Relaxed structures from a DFT study of Ge on Si's site near the interface of SiO2 on Si0.5Ge0.5(001) strained to Si

They can include metastable forms and reference structures, such as a clean host or a free molecule. Learned potentials proposed many of the starting structures, and made any amorphous part.

A periodic cell (Ge45H6O69Si88), relaxed in r2SCAN:
208
Lattice="10.8886 0 0 0 10.8886 0 0.5626 0.159 30.5215" pbc="T T T"
O 2.875 8.166 0.13
O 8.388 2.671 0.257
Si 4.419 4.154 0.635
Si 1.703 7.092 0.586
Si 3.951 9.328 0.609
Si 1.323 1.257 0.708
Si 9.152 9.109 0.739
Si 7.294 1.544 0.767
Si 9.455 3.786 0.845
Si 7.513 7.354 0.751
Si 2.811 5.399 1.865
Ge 5.63 8.233 1.933
Si 8.317 5.501 1.994
Ge 0.148 8.238 1.963
Si 2.82 10.884 1.99
Ge 5.731 2.802 2.054
Si 8.291 10.821 2.118
Ge 0.111 2.638 2.184
Ge 4.214 6.77 3.301
Ge 4.221 1.391 3.357
Si 1.541 4.089 3.395
Ge 9.717 6.798 3.426
Si 1.5 9.562 3.425
Si 7.027 4.165 3.475
Si 6.884 9.554 3.48
Ge 9.627 1.266 3.563
Si 2.881 8.179 4.737
Si 2.89 2.767 4.791
Ge 0.174 5.4 4.848
Ge 5.558 5.437 4.832
Si 8.308 8.193 4.795
Si 8.324 2.766 4.854
Ge 0.153 10.812 4.933
Ge 5.533 10.898 4.865
Ge 1.55 1.389 6.234
Ge 6.963 1.395 6.242
Si 4.195 4.086 6.238
Ge 1.57 6.821 6.209
Ge 6.974 6.826 6.227
Si 4.156 9.512 6.216
Si 9.663 4.071 6.252
Si 9.613 9.486 6.271
Si 2.864 5.424 7.639
Si 8.299 5.404 7.621
Ge 0.148 8.167 7.639
Ge 5.572 8.214 7.636
Si 2.84 10.849 7.63
Si 8.286 10.867 7.641
Ge 0.15 2.753 7.667
Ge 5.584 2.769 7.654
Ge 4.184 1.352 9.016
Ge 9.648 6.763 9.03
Si 1.507 9.523 9.048
Ge 9.625 1.353 9.063
Si 1.533 4.095 9.056
Si 6.981 4.088 9.06
Ge 4.194 6.809 9.06
Si 6.946 9.55 9.052
Si 2.87 2.74 10.425
Si 8.297 8.167 10.387
Si 8.29 2.744 10.483
Ge 5.594 5.413 10.463
Ge 11.027 5.398 10.474
Si 2.841 8.2 10.463
Ge 11.018 10.846 10.465
Ge 5.55 10.885 10.458
Ge 1.558 1.352 11.845
Si 4.189 4.071 11.838
Si 9.588 9.491 11.802
Ge 6.899 1.391 11.904
Si 9.652 4.062 11.881
Ge 1.519 6.801 11.891
Ge 6.995 6.814 11.853
Si 4.158 9.564 11.86
Ge 5.572 8.229 13.195
Ge 10.953 8.194 13.244
Si 8.224 10.783 13.19
Ge 11.069 2.719 13.252
Si 2.902 5.395 13.26
Si 8.322 5.413 13.269
Si 2.857 10.888 13.326
Ge 5.487 2.784 13.355
Ge 9.648 1.214 14.5
Ge 4.26 6.83 14.624
Si 1.466 9.507 14.636
Si 1.606 4.026 14.658
Si 6.957 4.128 14.677
Ge 9.625 6.799 14.719
Si 6.901 9.506 14.677
Ge 4.138 1.374 14.86
Si 8.295 2.603 15.838
Ge 11.159 5.419 15.987
Si 2.811 8.153 15.974
Si 10.864 10.696 15.971
Ge 5.762 5.637 16.119
Si 8.17 8.13 16.097
Ge 5.608 10.857 16.178
Si 2.937 2.918 16.313
O 0.687 0.786 17.076
Si 9.677 3.976 17.053
Si 7.306 1.147 17.401
Si 4.197 4.536 17.393
Si 1.822 6.563 17.381
Si 3.981 9.577 17.375
Si 9.335 9.639 17.352
H 8.736 4.929 17.653
O 2.188 2.581 17.796
Ge 6.88 7.086 17.816
O 3.036 5.591 17.91
O 8.406 10.905 17.885
H 3.049 10.551 18.017
Si 0.749 1.934 18.185
O 10.465 3.048 18.17
O 6.807 2.001 18.693
O 5.034 3.981 18.678
O 1.089 7.192 18.683
O 9.953 8.911 18.694
Si 5.323 8.532 18.928
Si 6.332 3.366 19.425
Si 10.624 7.625 19.448
O 7.577 4.403 19.547
O 9.607 6.355 19.477
Si 8.029 5.967 19.691
O 5.936 9.831 19.747
O 4.737 7.522 20.084
Ge 11.056 1.254 20.4
O 9.331 1.159 20.852
O 5.856 3.03 20.909
O 11.05 8.075 20.935
O 0.857 10.668 21.112
O 0.652 2.7 21.256
O 7.775 6.346 21.261
Si 5.689 10.39 21.26
O 4.663 0.744 21.357
O 3.272 2.942 21.546
Si 4.599 7.663 21.7
Si 4.721 2.305 21.79
Si 11.009 9.421 21.84
O 7.102 10.886 21.826
O 1.657 5 21.944
Si 8.669 0.277 22.041
Si 1.811 3.375 22.121
O 3.074 7.308 22.084
O 5.027 9.173 22.108
O 9.443 9.745 22.105
O 5.55 6.636 22.494
Si 7.056 6.1 22.698
Si 2.376 6.09 22.888
O 7.039 4.535 23.136
O 5.229 2.526 23.314
O 0.844 9.146 23.254
O 8.8 1.003 23.482
O 1.587 2.872 23.639
O 3.527 5.25 23.658
O 7.742 6.962 23.886
O 1.385 6.693 24.006
Si 6.257 3.495 24.114
H 2.075 3.276 24.363
Si 0.704 8.085 24.46
O 10.054 7.777 24.763
Si 8.172 1.208 24.948
O 7.268 2.552 24.946
O 5.419 4.377 25.188
Si 3.994 5.126 25.186
Si 8.627 7.225 25.215
O 7.284 10.791 25.383
O 4.109 6.588 25.848
O 1.392 8.675 25.782
O 2.83 4.212 25.859
O 9.404 1.441 25.972
O 8.775 5.816 26.019
O 7.992 8.357 26.195
O 5.483 8.861 26.206
Si 6.939 9.572 26.404
H 2.865 10.643 26.387
O 0.815 2.695 26.67
Si 4.597 7.694 26.923
Si 2.185 9.469 26.942
Si 10.205 2.236 27.12
Si 2.088 3.568 27.139
O 9.397 3.605 27.475
Si 9.01 5.185 27.49
O 3.295 8.429 27.551
O 3.161 2.613 27.875
O 5.304 4.193 27.931
O 6.966 10.21 27.903
O 5.465 6.879 28.038
O 1.673 4.779 28.114
O 1.136 9.963 28.077
O 10.222 6.028 28.195
O 5.442 1.484 28.251
O 7.64 5.354 28.33
O 10.374 1.186 28.353
Si 4.617 2.843 28.532
Si 6.058 5.478 28.602
Si 6.202 0.248 28.985
Si 0.616 5.538 29.064
Si 11.044 10.777 29.071
O 9.934 9.758 29.685
O 1.423 6.741 29.785
H 7.778 7.281 29.842
O 5.13 10.223 29.798
O 7.278 0.914 29.984
O 4.476 3.135 30.121
O 10.939 4.479 30.136
H 2.46 2.326 30.242
O 5.788 5.403 30.21
O 0.959 0.36 30.39

A periodic cell (Ge45H6O69Si88), relaxed in HSE06:
208
Lattice="10.8886 0 0 0 10.8886 0 0.5626 0.159 30.5215" pbc="T T T"
O 2.882 8.161 0.149
O 8.384 2.675 0.28
Si 4.425 4.165 0.638
Si 1.712 7.087 0.599
Si 3.955 9.322 0.625
Si 1.331 1.24 0.713
Si 7.294 1.544 0.779
Si 7.524 7.353 0.775
Si 9.16 9.112 0.751
Si 9.453 3.785 0.864
Si 2.823 5.404 1.878
Ge 5.636 8.23 1.947
Si 8.319 5.499 2.016
Ge 0.152 8.233 1.973
Si 2.815 10.868 2.005
Ge 5.727 2.8 2.06
Si 8.292 10.821 2.126
Ge 0.121 2.631 2.186
Ge 4.218 6.771 3.316
Ge 4.216 1.388 3.361
Si 1.55 4.087 3.397
Ge 9.72 6.797 3.438
Si 1.5 9.553 3.441
Si 7.024 4.162 3.484
Si 6.889 9.554 3.489
Ge 9.63 1.266 3.568
Si 2.884 8.176 4.748
Si 2.891 2.766 4.795
Ge 5.559 5.435 4.842
Si 8.309 8.194 4.801
Si 8.325 2.765 4.857
Ge 0.18 5.396 4.851
Ge 0.152 10.809 4.94
Ge 5.533 10.898 4.869
Ge 1.552 1.387 6.238
Ge 6.965 1.393 6.245
Si 4.193 4.084 6.243
Ge 1.573 6.816 6.215
Ge 6.976 6.825 6.232
Si 4.157 9.512 6.221
Si 9.663 4.071 6.253
Si 9.611 9.485 6.277
Si 2.865 5.421 7.644
Si 8.302 5.402 7.622
Ge 0.148 8.165 7.639
Ge 5.572 8.215 7.638
Si 2.842 10.848 7.632
Si 8.286 10.864 7.643
Ge 0.149 2.752 7.668
Ge 5.585 2.769 7.655
Ge 4.186 1.352 9.018
Ge 9.648 6.764 9.031
Si 1.507 9.521 9.045
Ge 9.623 1.353 9.063
Si 1.533 4.093 9.057
Si 6.984 4.087 9.058
Ge 4.194 6.81 9.062
Si 6.947 9.549 9.054
Si 2.869 2.74 10.422
Si 8.297 8.168 10.386
Si 8.288 2.744 10.48
Ge 5.596 5.412 10.457
Ge 11.029 5.399 10.473
Si 2.838 8.202 10.46
Ge 11.018 10.844 10.46
Ge 5.554 10.885 10.46
Ge 1.558 1.349 11.839
Si 4.188 4.071 11.83
Ge 6.995 6.814 11.848
Si 9.587 9.491 11.799
Ge 6.904 1.391 11.907
Si 9.648 4.063 11.874
Ge 1.519 6.803 11.89
Si 4.153 9.566 11.855
Ge 11.067 2.721 13.239
Ge 5.567 8.231 13.184
Ge 10.951 8.195 13.242
Si 8.232 10.782 13.192
Ge 5.484 2.785 13.347
Si 2.906 5.398 13.25
Si 8.319 5.412 13.26
Si 2.854 10.886 13.321
Ge 9.658 1.221 14.502
Si 1.606 4.029 14.638
Ge 4.258 6.833 14.619
Si 1.466 9.507 14.633
Si 6.951 4.132 14.666
Ge 9.616 6.799 14.71
Si 6.896 9.506 14.665
Ge 4.134 1.373 14.848
Si 8.286 2.607 15.823
Ge 11.156 5.417 15.967
Si 2.809 8.152 15.971
Si 10.862 10.688 15.972
Ge 5.759 5.639 16.113
Si 8.15 8.122 16.083
Ge 5.603 10.854 16.165
Si 2.928 2.919 16.288
Si 9.675 3.972 17.036
O 0.678 0.713 17.134
Si 9.317 9.632 17.327
Si 7.301 1.147 17.381
Si 4.185 4.532 17.376
Si 1.814 6.557 17.367
Si 3.983 9.572 17.37
H 8.75 4.926 17.661
O 2.17 2.558 17.751
Ge 6.875 7.079 17.814
O 3.025 5.585 17.894
O 8.396 10.902 17.857
H 3.056 10.546 18.012
O 10.46 3.022 18.129
Si 0.744 1.915 18.18
O 6.802 2.005 18.669
O 5.025 3.969 18.653
O 1.07 7.183 18.663
O 9.936 8.895 18.659
Si 5.321 8.53 18.927
Si 6.322 3.363 19.404
Si 10.613 7.627 19.428
O 7.561 4.402 19.53
O 9.598 6.358 19.482
Si 8.025 5.96 19.689
O 5.927 9.831 19.741
O 4.74 7.527 20.088
Ge 11.055 1.279 20.411
O 9.335 1.179 20.867
O 5.842 3.028 20.886
O 11.048 8.099 20.903
O 0.85 10.686 21.101
Si 5.687 10.394 21.25
O 4.66 0.745 21.346
O 0.657 2.718 21.263
O 7.771 6.324 21.259
O 3.27 2.944 21.551
Si 4.607 7.673 21.701
Si 4.718 2.304 21.777
Si 11.004 9.435 21.817
O 7.101 10.891 21.805
Si 8.664 0.283 22.037
O 1.664 5.007 21.959
Si 1.815 3.384 22.13
O 3.086 7.31 22.085
O 5.026 9.184 22.104
O 9.439 9.755 22.082
O 5.566 6.661 22.501
Si 7.062 6.102 22.702
Si 2.381 6.104 22.894
O 7.02 4.542 23.148
O 0.832 9.155 23.231
O 5.235 2.519 23.296
O 8.786 0.984 23.487
O 1.591 2.875 23.643
O 3.526 5.267 23.67
O 7.77 6.952 23.883
O 1.387 6.717 23.999
Si 6.245 3.487 24.111
H 2.058 3.289 24.372
Si 0.706 8.109 24.448
O 10.062 7.799 24.773
O 7.261 2.548 24.935
Si 8.166 1.208 24.951
O 5.393 4.343 25.19
Si 3.988 5.123 25.195
Si 8.639 7.235 25.216
O 7.28 10.8 25.406
O 1.405 8.717 25.752
O 2.808 4.231 25.866
O 4.132 6.579 25.857
O 9.401 1.458 25.965
O 8.798 5.834 26.028
O 7.989 8.366 26.185
O 5.485 8.859 26.226
Si 6.937 9.575 26.417
H 2.881 10.658 26.417
O 0.818 2.691 26.684
Si 4.598 7.69 26.932
Si 2.187 9.476 26.939
Si 10.204 2.238 27.119
Si 2.086 3.57 27.147
O 9.404 3.612 27.474
Si 9.022 5.192 27.494
O 3.285 8.419 27.538
O 3.176 2.626 27.868
O 5.33 4.188 27.94
O 6.957 10.21 27.916
O 1.667 4.764 28.137
O 5.457 6.874 28.051
O 1.126 9.954 28.068
O 10.232 6.026 28.207
O 10.366 1.174 28.34
O 5.438 1.486 28.281
O 7.649 5.37 28.325
Si 4.623 2.852 28.54
Si 6.07 5.479 28.608
Si 6.201 0.248 29.004
Si 0.618 5.533 29.082
Si 11.043 10.773 29.065
O 9.942 9.757 29.699
O 1.436 6.726 29.803
O 5.138 10.224 29.824
H 7.794 7.269 29.869
O 7.28 0.914 29.997
O 4.461 3.163 30.121
O 10.929 4.491 30.158
O 5.806 5.402 30.214
H 2.508 2.299 30.265
O 0.967 0.367 30.37

A periodic cell (Ge45H6O69Si88), relaxed in HSE06:
208
Lattice="10.8886 0 0 0 10.8886 0 0.5626 0.159 30.5215" pbc="T T T"
O 2.868 8.14 0.158
O 8.375 2.659 0.275
Si 4.39 4.142 0.643
Si 1.696 7.066 0.6
Si 3.935 9.302 0.648
Si 1.32 1.21 0.72
Si 7.28 1.532 0.773
Si 7.507 7.335 0.782
Si 9.141 9.093 0.758
Si 9.447 3.77 0.854
Si 2.805 5.39 1.889
Si 8.314 5.481 2.014
Ge 0.139 8.215 1.971
Ge 5.626 8.215 1.958
Si 2.804 10.851 2.023
Ge 5.713 2.785 2.055
Si 8.278 10.809 2.123
Ge 0.117 2.623 2.18
Ge 4.208 6.756 3.322
Ge 4.213 1.374 3.366
Si 1.54 4.074 3.405
Ge 9.714 6.78 3.439
Si 1.488 9.531 3.446
Si 7.017 4.146 3.479
Si 6.883 9.544 3.493
Ge 9.623 1.255 3.56
Si 2.891 2.756 4.796
Ge 5.559 5.423 4.84
Si 2.879 8.164 4.754
Si 8.309 8.185 4.799
Si 8.324 2.755 4.856
Ge 0.176 5.386 4.859
Ge 0.144 10.797 4.934
Ge 5.533 10.889 4.876
Ge 1.551 1.373 6.226
Si 4.196 4.075 6.243
Ge 1.574 6.805 6.223
Ge 6.978 6.816 6.226
Si 4.157 9.503 6.223
Ge 6.968 1.386 6.25
Si 9.665 4.057 6.259
Si 9.611 9.476 6.278
Si 2.876 5.413 7.648
Si 8.306 5.4 7.618
Ge 0.153 8.162 7.643
Ge 5.581 8.207 7.634
Si 2.842 10.845 7.627
Si 8.293 10.858 7.646
Ge 0.163 2.735 7.665
Ge 5.591 2.767 7.658
Ge 4.183 1.353 9.012
Ge 9.653 6.759 9.03
Si 1.516 9.523 9.046
Ge 9.639 1.344 9.066
Si 1.553 4.073 9.054
Si 6.992 4.091 9.058
Ge 4.209 6.804 9.061
Si 6.954 9.543 9.053
Si 2.894 2.742 10.444
Ge 11.04 5.378 10.45
Si 2.86 8.208 10.449
Si 8.305 8.166 10.39
Ge 5.556 10.889 10.442
Si 8.312 2.754 10.468
Ge 5.612 5.416 10.469
Ge 11.031 10.839 10.474
Ge 1.547 6.777 11.84
Si 9.601 9.477 11.809
Ge 1.57 1.353 11.85
Ge 6.916 1.404 11.865
Si 4.229 4.07 11.861
Si 9.668 4.066 11.879
Ge 7.014 6.814 11.866
Si 4.175 9.571 11.851
Si 2.921 5.413 13.244
Ge 10.964 8.114 13.202
Ge 5.592 8.246 13.194
Si 8.216 10.797 13.155
Ge 11.075 2.726 13.255
Si 8.351 5.417 13.281
Si 2.875 10.885 13.317
Ge 5.572 2.798 13.366
Ge 9.598 1.243 14.475
Si 1.473 9.436 14.545
Si 1.603 4.077 14.636
Ge 4.276 6.85 14.62
Si 7.03 4.154 14.737
Si 6.923 9.539 14.665
Ge 4.187 1.394 14.811
Ge 9.645 6.783 14.757
Si 10.947 10.729 15.823
Si 8.387 2.66 15.945
Si 2.816 8.169 15.966
Ge 11.144 5.39 16.071
Ge 5.835 5.727 16.117
Si 8.279 8.25 16.079
Si 3.042 3.001 16.192
Ge 5.631 10.887 16.17
O 1.102 0.938 16.45
Si 10.096 3.61 17.218
Si 4.246 4.605 17.341
Si 7.334 1.171 17.405
Si 1.842 6.577 17.385
Si 3.989 9.608 17.357
Si 9.468 9.77 17.357
Si 0.828 2 17.642
O 2.319 2.645 17.675
Ge 6.953 7.204 17.782
O 3.08 5.632 17.893
O 8.431 10.936 17.895
H 3.065 10.565 18.024
O 5.035 3.971 18.616
H 9.664 3.993 18.574
O 6.831 2.022 18.702
O 1.12 7.2 18.702
O 10.021 8.959 18.673
O 0.351 1.099 18.9
Si 5.344 8.576 18.907
Si 6.344 3.412 19.367
O 7.564 4.487 19.401
Si 10.654 7.67 19.434
O 9.607 6.423 19.464
Si 8.029 6.034 19.654
O 5.941 9.869 19.747
O 4.767 7.557 20.065
Ge 10.931 1.267 20.59
O 5.875 3.121 20.869
O 11.06 8.14 20.925
O 9.239 1.238 21.014
O 0.702 2.801 20.997
O 7.765 6.316 21.244
Si 5.635 10.437 21.238
O 4.65 0.822 21.272
O 0.787 10.753 21.299
O 3.285 3.026 21.494
Si 4.731 2.375 21.721
Si 4.589 7.707 21.672
O 1.634 5.049 21.897
Si 10.944 9.431 21.889
O 7.023 10.899 21.891
Si 1.8 3.429 21.995
Si 8.581 0.254 22.131
O 3.072 7.32 22.052
O 4.928 9.24 22.072
O 9.361 9.729 22.078
O 5.566 6.727 22.492
Si 7.048 6.125 22.689
Si 2.365 6.117 22.858
O 6.987 4.571 23.154
O 5.218 2.544 23.255
O 0.743 9.144 23.307
O 1.463 2.84 23.459
O 8.764 0.908 23.587
O 3.499 5.265 23.633
O 7.769 6.959 23.874
O 1.372 6.706 23.978
Si 6.213 3.502 24.102
H 1.906 3.185 24.238
Si 0.678 8.065 24.497
O 7.221 2.552 24.925
O 10.053 7.723 24.851
Si 8.096 1.196 25.018
O 5.341 4.335 25.181
Si 3.928 5.101 25.17
Si 8.597 7.21 25.24
O 7.179 10.807 25.453
O 2.744 4.188 25.806
O 1.398 8.66 25.792
O 4.055 6.545 25.866
O 9.316 1.439 26.046
O 8.712 5.809 26.056
O 7.95 8.367 26.18
O 5.437 8.815 26.224
Si 6.875 9.55 26.437
H 2.867 10.616 26.427
O 0.775 2.661 26.666
Si 4.555 7.647 26.938
Si 2.171 9.444 26.97
Si 2.046 3.551 27.114
Si 10.171 2.224 27.159
O 9.39 3.607 27.507
Si 8.988 5.182 27.522
O 3.264 8.387 27.576
O 3.145 2.625 27.845
O 5.32 4.155 27.942
O 6.902 10.166 27.941
O 5.436 6.834 28.037
O 1.626 4.758 28.088
O 1.11 9.943 28.086
O 10.205 6.028 28.209
O 5.391 1.458 28.287
O 10.368 1.17 28.38
O 7.628 5.344 28.372
Si 4.586 2.833 28.539
Si 6.043 5.449 28.62
Si 6.165 0.231 29.02
Si 0.599 5.521 29.067
Si 11.027 10.751 29.092
O 9.916 9.733 29.701
O 1.433 6.698 29.795
H 7.77 7.258 29.876
O 5.107 10.219 29.851
O 7.259 0.91 29.986
O 4.415 3.151 30.118
O 10.917 4.468 30.137
H 2.482 2.237 30.234
O 5.761 5.386 30.22
O 0.941 0.32 30.411

A periodic cell (Ge44H6O69Si89), relaxed in r2SCAN:
208
Lattice="10.8886 0 0 0 10.8886 0 0.5626 0.159 30.5215" pbc="T T T"
O 2.877 8.166 0.129
O 8.387 2.671 0.256
Si 4.429 4.158 0.626
Si 1.708 7.092 0.591
Si 3.953 9.328 0.61
Si 1.33 1.256 0.703
Si 9.157 9.112 0.741
Si 7.294 1.544 0.77
Si 9.454 3.784 0.849
Si 7.518 7.355 0.753
Si 2.817 5.397 1.863
Ge 5.632 8.232 1.934
Si 8.319 5.501 1.997
Ge 0.151 8.237 1.966
Si 2.821 10.882 1.991
Ge 5.731 2.803 2.054
Si 8.291 10.821 2.121
Ge 0.109 2.629 2.183
Ge 4.215 6.768 3.304
Ge 4.221 1.391 3.358
Si 1.543 4.084 3.391
Ge 9.719 6.797 3.429
Si 1.501 9.561 3.429
Si 7.028 4.165 3.477
Si 6.885 9.552 3.483
Ge 9.626 1.264 3.568
Si 2.881 8.176 4.74
Si 2.889 2.764 4.793
Ge 0.175 5.395 4.847
Ge 5.558 5.435 4.836
Si 8.307 8.19 4.799
Si 8.322 2.764 4.857
Ge 0.153 10.809 4.937
Ge 5.533 10.895 4.867
Ge 1.549 1.386 6.24
Ge 6.962 1.392 6.246
Si 4.193 4.082 6.241
Ge 1.57 6.816 6.211
Ge 6.973 6.823 6.232
Si 4.156 9.509 6.219
Si 9.663 4.069 6.255
Si 9.612 9.483 6.275
Si 2.862 5.42 7.644
Si 8.298 5.401 7.626
Ge 0.146 8.162 7.642
Ge 5.57 8.21 7.641
Si 2.839 10.845 7.635
Si 8.284 10.863 7.645
Ge 0.147 2.75 7.673
Ge 5.581 2.765 7.658
Ge 4.183 1.347 9.022
Ge 9.647 6.76 9.035
Ge 9.621 1.349 9.069
Si 1.532 4.092 9.062
Si 6.978 4.083 9.065
Ge 4.191 6.804 9.066
Si 1.504 9.517 9.053
Si 6.944 9.546 9.057
Si 2.867 2.734 10.431
Si 8.295 8.163 10.393
Si 8.285 2.739 10.49
Ge 5.59 5.407 10.468
Ge 11.025 5.396 10.481
Si 2.836 8.194 10.469
Ge 11.015 10.841 10.47
Ge 5.549 10.879 10.466
Si 4.185 4.064 11.846
Si 9.586 9.485 11.81
Ge 1.555 1.347 11.85
Ge 6.896 1.385 11.916
Si 9.649 4.057 11.886
Ge 1.516 6.796 11.904
Ge 6.993 6.808 11.856
Si 4.152 9.559 11.866
Ge 5.566 8.222 13.197
Si 8.228 10.78 13.202
Ge 11.067 2.717 13.257
Si 2.896 5.382 13.271
Si 8.317 5.406 13.272
Ge 10.95 8.192 13.257
Si 2.852 10.883 13.333
Ge 5.477 2.774 13.367
Ge 9.656 1.213 14.512
Ge 4.258 6.819 14.627
Si 1.459 9.511 14.649
Si 1.602 4.013 14.676
Si 6.955 4.118 14.68
Ge 9.622 6.787 14.724
Si 6.893 9.501 14.676
Ge 4.116 1.373 14.877
Si 8.297 2.6 15.843
Ge 11.149 5.403 16
Si 2.805 8.143 15.972
Si 10.863 10.701 15.998
Ge 5.745 5.611 16.125
Si 8.157 8.116 16.09
Ge 5.597 10.851 16.176
Si 2.895 2.89 16.361
Si 9.678 3.956 17.081
O 0.641 0.746 17.16
Si 9.315 9.632 17.339
Si 7.297 1.141 17.392
Si 4.179 4.514 17.41
Si 1.817 6.553 17.379
Si 3.973 9.565 17.371
H 8.737 4.928 17.656
O 2.14 2.55 17.826
Ge 6.875 7.068 17.806
O 3.029 5.586 17.923
O 8.384 10.892 17.884
H 3.046 10.535 18.023
O 10.44 3.033 18.207
Si 0.708 1.887 18.295
O 6.806 2 18.689
O 5.027 3.979 18.7
O 1.085 7.194 18.679
O 9.932 8.905 18.682
Si 5.325 8.519 18.911
Si 6.337 3.363 19.424
Si 10.62 7.634 19.434
O 9.61 6.36 19.497
O 7.58 4.4 19.552
Si 8.029 5.967 19.686
O 5.93 9.829 19.722
O 4.759 7.512 20.082
Si 11.056 1.276 20.517
O 9.447 1.197 20.888
O 5.886 3.013 20.915
O 11.067 8.121 20.909
O 0.791 10.749 21.074
Si 5.705 10.393 21.231
O 0.734 2.592 21.258
O 7.765 6.347 21.257
O 4.665 0.735 21.362
O 3.309 2.958 21.559
Si 4.618 7.661 21.694
O 7.127 10.936 21.739
Si 4.748 2.296 21.794
Si 11.005 9.461 21.811
O 1.651 4.982 21.916
Si 8.681 0.312 22.026
Si 1.843 3.366 22.122
O 3.084 7.309 22.061
O 5.072 9.169 22.097
O 9.438 9.773 22.092
O 5.547 6.628 22.508
Si 7.058 6.1 22.698
Si 2.362 6.096 22.851
O 7.048 4.536 23.141
O 0.855 9.199 23.219
O 5.254 2.51 23.319
O 8.771 1.031 23.47
O 1.59 2.877 23.638
O 3.493 5.257 23.649
O 1.346 6.718 23.935
O 7.751 6.966 23.879
Si 6.26 3.5 24.12
H 2.048 3.302 24.37
Si 0.703 8.122 24.416
O 10.05 7.839 24.731
Si 8.167 1.221 24.951
O 7.268 2.569 24.971
O 5.403 4.389 25.17
Si 3.978 5.139 25.173
Si 8.642 7.246 25.2
O 7.285 10.799 25.382
O 1.418 8.684 25.734
O 4.101 6.603 25.827
O 2.818 4.227 25.856
O 9.414 1.448 25.958
O 8.823 5.84 26.001
O 7.993 8.363 26.188
O 5.483 8.869 26.204
Si 6.94 9.578 26.403
H 2.862 10.657 26.383
O 0.82 2.697 26.668
Si 4.591 7.701 26.913
Si 2.18 9.475 26.919
Si 10.207 2.242 27.114
Si 2.092 3.571 27.14
O 9.401 3.616 27.459
Si 9.024 5.199 27.475
O 3.287 8.436 27.537
O 3.172 2.616 27.863
O 5.317 4.19 27.917
O 6.971 10.211 27.902
O 5.451 6.877 28.025
O 1.107 9.955 28.037
O 1.678 4.776 28.122
O 5.448 1.482 28.246
O 10.231 6.032 28.198
O 10.368 1.19 28.345
O 7.643 5.376 28.294
Si 4.627 2.844 28.523
Si 6.063 5.481 28.587
Si 6.205 0.247 28.987
Si 0.62 5.538 29.071
Si 11.045 10.778 29.055
O 9.939 9.767 29.688
O 1.427 6.74 29.789
H 7.783 7.28 29.843
O 5.133 10.22 29.796
O 7.279 0.914 29.985
O 4.486 3.14 30.111
O 10.938 4.478 30.138
O 5.803 5.401 30.195
H 2.476 2.345 30.26
O 0.994 0.361 30.351
